DFT results

At the DFT-r2SCAN level, CdHgZn2Te4 (Cm) (+0.5% biaxial strain in the (001) plane) shows an elastic strain energy of 0.327 meV per atom and an avg. in-plane stress (+ = tension) of 0.327 GPa.
According to GAM, bismuth nickelate (R3c) (ε_[0001] = +2%, uniaxial) has an elastic strain energy of 1.330 meV per atom and a σ_uniaxial (tensile > 0) of 2.035 GPa.
At the DFT-PBEsol level, MoWY₂Ge₂C (Cm) (ε_[001] = -1.5%, uniaxial) shows an elastic strain energy of 1.982 meV per atom and a σ_uniaxial (tensile > 0) of -2.181 GPa.
At the DFT-r2SCAN level, ordered Ag₂ZnSn₀.₅Si₀.₅O₄ (P1) (biaxially strained by -0.8% in the (100) plane) shows an elastic strain energy of 0.779 meV per atom and an avg. in-plane stress (+ = tension) of -0.974 GPa.